Calculated properties

MS-PBEl predicts that a Pb3S2Br2(110) slab (C2/m) (8.0 Å film) has an ionization energy of 5.6 eV. DFT (r2SCAN) gives a neutral La vacancy in KLaTi2O6 (Imm2) (40-atom cell) a mean outward shift of the defect site's first shell of neighbours of 0.147 Å and a largest shift of a host atom of 0.476 Å. DFT-PBEsol gives a Na-on-Sr substitution (Na_Sr) in SrCuZn3 (C2/c) (1 in 6) a substitution energy of 1.3 eV. vdW-DF3-opt1 gives an As-on-Se substitution (As_Se) (site 1 of 3) in ordered InSe0.75S0.25 (Imm2) (1 in 12) a computed gap between filled and empty levels of 0.000 eV. rVV10 predicts that a sheet of Zr2TiSnTe8 (P2/m) (2 layers) has a density of states within about 0.2 eV of the Fermi level of 0.367 states/eV per atom. HSEsol gives the (100) surface of ScPd2Cu (I4/mmm) (8.0 Å film) a work function of 3.9 eV. HSEsol predicts that the (100) surface of Pd4Ag3Ga (I4/mmm) (6.2 Å film) has a density of states within about 0.2 eV of the Fermi level of 0.209 states/eV per atom. DFT-PBEsol predicts that FeCuAs2O6 (R3) has a volume of 12 Å³/atom. DFT-PBEsol predicts that Rb2KP (Cmcm) has a volume of 37 Å³/atom. DFT (r2SCAN) predicts that a Ge-on-In substitution (Ge_In) in SrMg5In2 (Immm) (1 in 6) has a substitution energy of -0.3 eV. hybrid DFT (HSE06) gives Ir substituting for Ru in NaBa3Ru2O9 (P63/mmc) (1 in 4) (remark: not the ground state; doubtful) a computed widest gap near the Fermi level of 0.829 eV, a computed gap between filled and empty levels of 0.627 eV, a net spin moment of the cell of 5 μB and a largest spin moment on one atom of 1.964 μB. optB88-vdW gives TaNi6Ga (P-6m2) a density of states within about 0.4 eV of the Fermi level of 0.603 states/eV per atom. DFT (LDA) predicts that an In-on-Pt substitution (In_Pt) (next to 6 Se) in ordered SnPtS1.5Se2.5 (P3m1) (1 in 6) has a density of states within about 0.4 eV of the Fermi level of 0.247 states/eV per atom. PBEsol+DMFT gives FeCo14Ge (P4/mmm) a largest lasting moment of a d shell in the paramagnet of 1.730 μB and a largest instantaneous moment of a d shell of 2.339 μB. DFT (LDA) gives La2AlSi (P21/m) (remark: doubtful: it includes the strain energy of another functional's geometry) a formation energy of -0.5 eV/atom. DFT (LDA) predicts that a Ba2AuSe(001) slab (Pmmn) (9.4 Å film) (remark: doubtful: it includes the strain energy of another functional's geometry) has a surface energy of 0.8 J/m2. DFT-PBEsol predicts that the (100) surface of HfZrAg (P4/nmm) (4.6 Å film) has a density of states within about 0.2 eV of the Fermi level of 1.230 states/eV per atom. PET-OMat-S (machine-learned potential) predicts that NbVCo2 (P4/mmm) has a volume of 13 Å³/atom. DFT-PBEsol predicts that the (10-10) surface of GaAl2As3 (P63mc) (3.5 Å film) has an electron affinity of 3.5 eV. DFT (LDA) gives a neutral Ga-on-Sc antisite in YScGa (P4/nmm) (24-atom cell, from the pure elements) (remark: doubtful: it includes the strain energy of another functional's geometry) a formation energy of -0.3 eV. hybrid DFT (HSE06) gives a ScZrCoSi2(010) slab (C2/m) (7.7 Å film) a density of states within about 0.2 eV of the Fermi level of 0.465 states/eV per atom. DFT (r2SCAN) gives a La2Cu2Ga(100) slab (Immm) (4.3 Å film) a work function of 2.8 eV. DFT-PBEsol gives TiAlNb2C4 (C2/m) (remark: without LO-TO splitting) a highest zone-center phonon frequency of 722 cm-1. hybrid DFT (HSE06) predicts that a D03 Fe3Ge(110) slab (6.0 Å film) (remark: doubtful: it includes the strain energy of another functional's geometry) has a surface energy of 1.3 J/m2.